Calculated properties

Crystal, System, Functional, Remark, C_Q(¹⁷O) [MHz]
InGaZnO₄ in the amorphous state, "O atom (bonded to 3 In and 2 Ga; 2.80 Å from the defect) at an O vacancy holding one H (charge -1; as H on metal; the missing O was bonded to 2 In, 1 Ga and 1 Zn; nearest metals In at 2.1 Å, Ga at 2.1 Å, Zn at 2.2 Å, In at 2.3 Å and Zn at 3.3 Å)", LAK on r²SCAN geometries, "such values missed their lab check; a learned potential made the glass; it may ionize in a larger cell; metals trap two of the electrons, and in HSE06 such forms are almost never as stable as charge +1", -2.65